DFT results

formula & space group & theory & B0 [GPa] \\
\hline
CuAu-ordered GaAs0.5P0.5 & - & r2SCAN+rVV10 & 82 \\
Ba3Hf2O7 (barium hafnium oxide) & No. 139 & r2SCAN+U & 135 \\